splitting of chemisorbed SiH3 into adsorbed SiH2 and a hydrogen adatom on Si-terminated CoSi2(111) / optB88-vdW//rev-vdW-DF2 (remark: the same calculation in rev-vdW-DF2 missed its lab check) / activation barrier from the adsorbed reactant: 0.32 eV
gas-phase dissociative ionization e⁻ + YCl2(NHMe) → YCl(NHMe)⁺ + Cl + 2 e⁻ / PBE0-D3(BJ)//ωB97X-D3(BJ) (remark: not checked against measurements) / thermochemical threshold energy at 0 K: 11.20 eV
CCHCHCC adsorbed on Al/Ni-terminated NiAl(110) / rev-vdW-DF2 / net Bader charge on the adsorbate: -2.12 e / work function change on adsorption (one adsorbate per 0.94 nm²): -0.49 eV / highest harmonic wavenumber of the adsorbate: 3071 cm-1
AlCu3 [Pmmn], native Cu interstitial (Cu_i), a < b setting / PBEsol (remark: the same calculation in r2SCAN missed its lab check on diffusion in compounds) / migration barrier (along a): 0.09 eV / activation energy of diffusion, formation plus migration (along a, stoichiometric crystal at 300 °C): 3.32 eV / migration barrier (along b): 0.05 eV / activation energy of diffusion, formation plus migration (along b, stoichiometric crystal at 300 °C): 3.27 eV / migration barrier (along c): 0.20 eV / activation energy of diffusion, formation plus migration (along c, stoichiometric crystal at 300 °C): 3.43 eV
reaction cyclo[CH2CH2CHCHCH]* → CpH* + H* on Sc/Si-terminated ScSi(010) (axes c < a < b) / rev-vdW-DF2 (remark: this method missed its lab check; the barrier may be too low, as DFT didn't follow the whole path) / activation barrier from the adsorbed reactant: 0.77 eV
(110)Si/SiO2 structure, interstitial H (charge +1; 3.0 Å into the amorphous SiO2 from the interface; nearest its centre are H at 0.0 Å, O at 1.0 Å and O at 1.8 Å) in a stack / PBEsol on HSE06 geometries (remark: atoms' shifts narrowly missed their lab check; one small model of the interface) / initial-state O 1s binding-energy shift caused by the defect (one atom 3.3 Å from the defect's centre): 0.91 eV / initial-state Si 2p binding-energy shift caused by the defect (one atom 3.3 Å from the defect's centre): 0.58 eV / initial-state O 1s binding-energy shift caused by the defect (one atom 3.4 Å from the defect's centre): 1.08 eV / initial-state O 1s binding-energy shift caused by the defect (one atom 3.5 Å from the defect's centre): 0.97 eV
5-layer stack of BN in Ab Bc Ab Ca Ab stacking, stacking sequence read from the bottom up, capital letters denote anions / r2SCAN+rVV10 / lattice constant (fixed at the lone layer's): 2.498 Å / electrostatic potential step (vacuum above minus below): -8.9 mV / out-of-plane 2D polarization (positive upward): -0.079 pC/m
Cu(100), with half a layer of Cl in fourfold hollows (c(2×2)), recoil ejection of Cl from the surface, T = 0 K, cell area A = 1.01 nm², outward recoil ⊥ surface, outermost Cl bound to 4 substrate Cu atoms / r2SCAN molecular dynamics (remark: this method missed its lab check on differences between elements' cohesive energies; the fragment may still share charge with the slab where its flight was stopped; from the kinematics of one elastic head-on hit from behind, so not a sputtering threshold) / minimum He ion energy to give the threshold recoil: 9.76 eV / minimum Ne ion energy to give the threshold recoil: 3.85 eV / minimum Ar ion energy to give the threshold recoil: 3.57 eV / minimum Kr ion energy to give the threshold recoil: 4.26 eV / minimum Xe ion energy to give the threshold recoil: 5.32 eV / minimum electron energy to give the threshold recoil: 54.6 keV
F_O in amorphous In-Ga-Zn-O (In:Ga:Zn = 5:1:6), total charge +1, fluoride configuration, F forming a 2.06 Å bond to Zn and a 2.20 Å bond to In / r2SCAN (remark: a learned potential made the glass) / highest harmonic wavenumber of the defect's atoms, with the host held: 323 cm-1 / Bader charge of that F: -0.81 e
layered hexagonal (held flat) GaN with Zn on 12.5% of the cation sites and compensating vacancies on 4.17% of the N sites, stress-free, one quasi-random Ga42Zn6N46 cell / r2SCAN+rVV10 / effective coordination number of Ga: 3.6 / mean bond length of Ga: 1.949 Å / effective coordination number of Zn: 3.3 / mean bond length of Zn: 1.997 Å / effective coordination number of N: 3.7 / mean bond length of N: 1.952 Å
polar orthorhombic (Pca21) Hf0.5Zr0.5O2 with Gd on 6.25% of the cation sites and compensating vacancies on 1.56% of the O sites, (111) layer under equibiaxial strain of +1%, one Hf15Zr15Gd2O63 special quasi-random cell, domain-wall-free switching through Pbcm with oxygen displaced across the cation layers / PBEsol (remark: the same calculation in r2SCAN+rVV10 missed its lab check; real films switch at far lower fields) / intrinsic coercive field from the path's steepest slope (forward): 18.1 MV/cm / intrinsic coercive field from the path's steepest slope (backward): 17.2 MV/cm
gas-phase dissociative electron attachment e⁻ + Fe(C4H6) → Fe⁻ + 1,3-C4H6, ligand: butadiene / ωB97M-V//ωB97X-D3(BJ) (remark: not checked against measurements; unsure, as CCSD(T) disagrees) / thermochemical threshold energy at 0 K: 0.64 eV
H at an interstitial site in amorphous In-Ga-Zn oxide (In:Ga:Zn = 2:2:1 at. ratio) / r2SCAN (remark: a learned potential made the glass; not checked against measurements; the RPA puts such levels lower in energy) / standard deviation over sites of the transition level (+1/-1, counting only the hydride at -1): 0.24 eV
amorphous In-Ga-Zn oxide (In:Ga:Zn = 10:1:1), defect-free, quenched sample 4 / HSE06 ΔSCF on r2SCAN geometries (remark: such values missed their lab check; a learned potential made the glass) / change in the mean binding-energy difference O 1s less In 3d (relative to crystalline In2O3): -0.18 eV / change in the mean binding-energy difference O 1s less Ga 2p (relative to crystalline β-Ga2O3): -0.39 eV / change in the mean binding-energy difference O 1s less Zn 2p (relative to crystalline ZnO): -0.55 eV
N vacancy in TiN(111)/a-HfO2/TiN(111) with Δn_O = +5.2 nm⁻², at a depth of 3.6 Å into the electrode from interface 1, bonded to 6 Ti, 8.6×10¹³ cm⁻² / r2SCAN (remark: one site in one model) / shortest distance across the vacancy, Ti-Ti: 3.08 Å
substitutional Bi on the W site in freestanding 2H-WS2 monolayer / HSE06 (remark: such values missed their lab check) / transition level above valence band (-1/-2): 2.48 eV / transition level below conduction band (-1/-2): -0.12 eV / transition level relative to the vacuum level (-1/-2): -3.63 eV